LaNiBN (100) (space group #129), 5.6 Å film / WC / work function 2.58 eV
Ta₂Nb₅ (0001) (space group #166), 13.3 Å film / r²SCAN / surface energy 2.86 J/m2
La₄CoBi₂ (100) (space group #139), 12.4 Å film / SevenNet-l3i5 (machine-learned potential) / surface energy 0.32 J/m2
ordered BaSi₀.₇₅Ge₀.₂₅N₂ (space group #81) / r²SCAN50 / calculated band gap 6.09 eV
Sr₂CaIr (010) (space group #62), 14.5 Å film / vdW-DF3-opt1 (remark: doubtful: it includes the strain energy of another functional's geometry) / surface energy 0.51 J/m2
ordered BeZnTe₀.₅S₁.₅ (space group #8) / PET-OMat-S (machine-learned potential) / volume 19.4 Å³/atom
Nb5W3 (space group P4/mmm), neutral Nb vacancy (site 1 of 3), 32-atom cell / GGA-PBEsol / density of states within about 0.4 eV of the Fermi level 0.966 states/eV per atom
Y3IrCuNiAl3 (space group P-6) / DFT-LDA / calculated band gap 0.00 eV